DFT results

vdW-DF2 gives TiTcPtAl (F-43m) a shear modulus (VRH average) of 96.43 GPa, a Young's modulus E in the Hill approximation of 245.6 GPa, a stiffness matrix element C11 of 311.3 GPa, a stiffness matrix element C12 of 115.6 GPa, a stiffness matrix element C44 of 95.51 GPa and an isotropic Poisson ratio (VRH) of 0.274.